Calculated properties

ZrNb2Al (space group P4/mmm) / MS0 / D(E) averaged from about 0.2 eV below to about 0.2 eV above E_F: 0.991 states/eV per atom
NaSe2F2 (space group C2/m) / DFT (r2SCAN) / D(E) averaged from about 0.2 eV below to about 0.2 eV above E_F: 0.077 states/eV per atom
tetragonal La₄Al₂O (space group I4/mmm) / hybrid DFT (HSE06) / D(E) averaged from about 0.2 eV below to about 0.2 eV above E_F: 0.512 states/eV per atom / G_VRH: 26.29 GPa / E_VRH: 68.15 GPa / elastic constant C11: 116.5 GPa / elastic constant C12: 38.06 GPa / elastic constant C13: 33.55 GPa
monoclinic HfZr₂Se₃Te₃ (space group Cm) / hybrid DFT (HSE06) / D(E) averaged from about 0.2 eV below to about 0.2 eV above E_F: 0.071 states/eV per atom
CrB-type TaB / DFT (r2SCAN) / D(E) averaged from about 0.2 eV below to about 0.2 eV above E_F: 0.202 states/eV per atom / Fermi velocity averaged over the Fermi surface: 6.761 10⁵ m/s
hexagonal WC (space group P-6m2), +6.75% shear deformation between [0001] and [11-20] / TM / D(E) averaged from about 0.2 eV below to about 0.2 eV above E_F: 0.150 states/eV per atom / Fermi velocity averaged over the Fermi surface: 5.115 10⁵ m/s / E_strained − E_unstrained: 47.13 meV per atom / shearing stress (τ): 21.26 GPa
K2NiF4-type Sr₂VO₄, biaxial ε_∥ = +2.4%, (100) plane / PBEsol+SOC / D(E) averaged from about 0.2 eV below to about 0.2 eV above E_F: 0.320 states/eV per atom / maximum local spin moment: 0.759 μB / largest absolute orbital contribution to an atom's magnetic moment: 0.022 μB
SrRhSi6 (space group P4/mmm), on the lattice of SrRhAl6 / r2SCAN+SOC (remark: doubtful: a control may not isolate what it is meant to, or may not be quite as described) / D(E) averaged from about 0.2 eV below to about 0.2 eV above E_F: 0.282 states/eV per atom
ZrVNb2N4 (space group Pmm2) / hybrid DFT (HSE06) / D(E) averaged from about 0.2 eV below to about 0.2 eV above E_F: 0.353 states/eV per atom
PtTe2 (space group P-3m1) / rev-vdW-DF2 / D(E) averaged from about 0.2 eV below to about 0.2 eV above E_F: 0.426 states/eV per atom / Fermi velocity averaged over the Fermi surface: 5.225 10⁵ m/s
cubic Y₃AlN (space group Pm-3m), biaxial ε_∥ = -1.6%, (111) plane / DFT (PBEsol) / D(E) averaged from about 0.2 eV below to about 0.2 eV above E_F: 0.370 states/eV per atom / free-carrier plasma energy averaged over all directions: 3.280 eV / free-carrier plasma energy in the ab plane: 3.287 eV / ω_p ∥ c: 3.264 eV / direction-averaged ρλ: 21.86 10⁻¹⁶ Ω m² / ab-plane ρ × λ: 21.87 10⁻¹⁶ Ω m²
trigonal Y₂HfP₃ (space group P-3m1) / rev-vdW-DF2 / D(E) averaged from about 0.2 eV below to about 0.2 eV above E_F: 0.255 states/eV per atom
orthorhombic NbTi₃N₄ (space group Pmmm) / MS-PBEl / D(E) averaged from about 0.2 eV below to about 0.2 eV above E_F: 0.390 states/eV per atom
rhombohedral MnHfH₆ (space group R-3m) / r2SCAN+rVV10 / D(E) averaged from about 0.2 eV below to about 0.2 eV above E_F: 0.152 states/eV per atom / spin polarisation of the electronic states near the Fermi level: -99.37 % / maximum local spin moment: 1.038 μB
tetragonal PbSiGe₆ (space group I-4), biaxial ε_∥ = +1%, (001) plane / optB86b-vdW / D(E) averaged from about 0.2 eV below to about 0.2 eV above E_F: 0.053 states/eV per atom / E_strained − E_unstrained: 1.492 meV per atom / avg. in-plane stress (+ = tension): 0.912 GPa
rhombohedral Hf₃Al₂B₄ (space group R32), ε_[1-100] = -1.6%, uniaxial / HISS / D(E) averaged from about 0.2 eV below to about 0.2 eV above E_F: 0.103 states/eV per atom / E_strained − E_unstrained: 3.335 meV per atom / uniaxial normal stress (compression negative): -5.532 GPa
tetragonal La₄CuAl (space group P4/mmm) / rev-vdW-DF2 (remark: doubtful) / D(E) averaged from about 0.2 eV below to about 0.2 eV above E_F: 1.047 states/eV per atom
tetragonal CaMg₂Au₃ (space group P4/mmm) / r2SCAN+SOC / D(E) averaged from about 0.2 eV below to about 0.2 eV above E_F: 0.332 states/eV per atom
ScTi2Ga4 (space group I4/mmm) / hybrid DFT (HSE06) (remark: doubtful: the average over energy may be far from the value at the Fermi level itself, and can even change the other way) / D(E) averaged from about 0.2 eV below to about 0.2 eV above E_F: 0.493 states/eV per atom
orthorhombic TaNbRh₂Pt₂Zn₂ (space group C222) / AM05 / D(E) averaged from about 0.2 eV below to about 0.2 eV above E_F: 0.374 states/eV per atom
tetragonal CaIrRuSn₂ (space group I-4m2) / DFT (PBEsol) / D(E) averaged from about 0.2 eV below to about 0.2 eV above E_F: 0.563 states/eV per atom / G_VRH: 30.33 GPa / E_VRH: 82.81 GPa / elastic constant C11: 138.5 GPa / elastic constant C12: 78.26 GPa / elastic constant C13: 83.03 GPa
tetragonal La₂AgAl₇ (space group P-4m2) / hybrid DFT (HSE06) / D(E) averaged from about 0.2 eV below to about 0.2 eV above E_F: 0.225 states/eV per atom
hexagonal LaNiAl (space group P-62m) / MN12-L / D(E) averaged from about 0.2 eV below to about 0.2 eV above E_F: 0.710 states/eV per atom
trigonal In₂GaNSb₂ (space group P3m1), biaxial ε_∥ = +3%, (11-20) plane / DFT (PBEsol) / D(E) averaged from about 0.2 eV below to about 0.2 eV above E_F: 0.268 states/eV per atom / free-carrier plasma energy averaged over all directions: 2.419 eV / direction-averaged ρλ: 44.53 10⁻¹⁶ Ω m² / E_strained − E_unstrained: 12.58 meV per atom / avg. in-plane stress (+ = tension): 2.370 GPa
cubic Ni₃SnN (space group Pm-3m), biaxial ε_∥ = -1.5%, (111) plane / BLYP / D(E) averaged from about 0.2 eV below to about 0.2 eV above E_F: 0.853 states/eV per atom / E_strained − E_unstrained: 1.842 meV per atom / avg. in-plane stress (+ = tension): -1.596 GPa
tetragonal KAg₂SbSe₄ (space group I-42m), biaxial ε_∥ = +1%, (100) plane / DFT (PBEsol) / D(E) averaged from about 0.2 eV below to about 0.2 eV above E_F: 0.036 states/eV per atom / E_strained − E_unstrained: 0.364 meV per atom / avg. in-plane stress (+ = tension): 0.202 GPa
YCo2P2 (space group I4/mmm), -0.8% biaxial strain in the (100) plane / vdW-DF-cx / D(E) averaged from about 0.2 eV below to about 0.2 eV above E_F: 0.486 states/eV per atom / spin polarisation of the electronic states near the Fermi level: -10.45 % / maximum local spin moment: 0.627 μB
tetragonal Ag₂CuAsTe₄ (space group I-4), biaxial ε_∥ = +1%, (110) plane / TM / D(E) averaged from about 0.2 eV below to about 0.2 eV above E_F: 0.269 states/eV per atom
tetragonal La₃Al (space group I4/mmm) / BEEF-vdW / D(E) averaged from about 0.2 eV below to about 0.2 eV above E_F: 1.446 states/eV per atom / Fermi velocity averaged over the Fermi surface: 3.228 10⁵ m/s
alpha-Ti (space group P6₃/mmc) / BEEF-vdW / D(E) averaged from about 0.2 eV below to about 0.2 eV above E_F: 1.161 states/eV per atom / Fermi velocity averaged over the Fermi surface: 2.637 10⁵ m/s
Co4HfNbSi4 (space group Cmmm), on the lattice of Co4HfZrSi4 / DFT (PBEsol) / D(E) averaged from about 0.2 eV below to about 0.2 eV above E_F: 0.540 states/eV per atom
tetragonal Hf₅BN₄ (space group I4/m), at p = 1.5 GPa / BLYP / D(E) averaged from about 0.2 eV below to about 0.2 eV above E_F: 0.267 states/eV per atom